When a random fcc Au0.917Pt0.083 solid solution is calculated with r2SCAN, the mean Bader charge of Au is 0.01 e and the mean Bader charge of Pt is -0.11 e.